Computed values

Q: What does r2SCAN+rVV10 give for NH4SbF6 (space group C2/c)?
A: The distance between the nearest nitrogen and hydrogen atoms is 1.02 Å and the distance between the nearest antimony and fluorine atoms is 1.89 Å.

Task: estimate the r²SCAN result for Ta2B (space group I4/mcm).
Answer: color coordinate L* 76, colour parameter a* 1, b* -1 and chroma C* 2

Q: What does r2SCAN+rVV10 shifted to the HSE06 gap give for KCa2YBr8 (space group P2/m)?
A: The n(589 nm) at 33° from c is 1.79, the refractive index for 589 nm light polarised at an angle of 34° to the a-axis is 1.82 and the refractive index at 589 nm for light polarized along b is 1.82.

Q: What does r²SCAN give for Ca3Ni2Sn7 (space group Cmmm)?
A: The Fermi-level DOS projected onto Ca 3d orbitals (per eV per Ca atom) is 0.32, the Fermi-level DOS projected onto Ni 3d orbitals (per eV per Ni atom) is 0.49, the Fermi-level DOS projected onto Sn 5s orbitals (per eV per Sn atom) is 0.081 and the Fermi-level DOS projected onto Sn 5p orbitals (per eV per Sn atom) is 0.41.